HSE06 on r2SCAN geometries run on amorphous InGaZnO₄, Zn atom (neighbours O at 1.93, 2.04 and 2.04 Å; H at 1.69 Å; nearest metal Zn at 2.70 Å; 1.69 Å from the defect) at an O vacancy holding one H (charge 0; as H on metal; the missing O was bonded to 1 Ga and 3 Zn; nearest metals Zn at 1.7 Å, Zn at 1.9 Å, Ga at 2.1 Å, Zn at 2.2 Å and In at 3.4 Å) (remark: a learned potential made the glass; it may ionize in a larger cell; this form is never the stable one in HSE06) finished: s-orbital spin population in the atom's PAW sphere = -0.002 electrons, p component of the local spin magnetization in the PAW sphere = 0.017 electrons, d-projected spin population within the atomic PAW sphere = 0.025 electrons